According to r2SCAN+rVV10, In4SnSe2S6 (Pmma) has a net magnetic moment of 0.00 μB/atom.
According to r²SCAN, anti-Ruddlesden-Popper Sr4P2O (I4/mmm, tetragonal) has a shear modulus of 37 GPa and a Young's modulus of 90 GPa.
At the r²SCAN level, the Nb15VMn15Si (10-11) surface (R3m, rhombohedral) (spin-restricted) shows a surface energy of 2.97 J/m2.
At the r²SCAN level, Hf3GeO8 (I-42m) shows a shear modulus of 54 GPa and a Young's modulus of 149 GPa.
At the HSE06+D3 level, Cs8Li4Ga3AlAs8 (C2, monoclinic) shows a volume of 26.5 Å³/atom.
At the r²SCAN level, the (100) surface of L10 FePd (P4/mmm) shows a surface energy of 1.94 J/m2.
According to r²SCAN, the NaBTeO5 (001) surface (Pna21, orthorhombic) has a surface energy of 0.86 J/m2.
At the GGA-PBEsol level, CaF2-type CoSi2 shows a bulk modulus of 196 GPa. When CoSi2 (Fm-3m) is measured, the bulk modulus is 158 GPa (298 K, 660 A film on Si(100), from fitted C11 and C12, Brillouin scattering).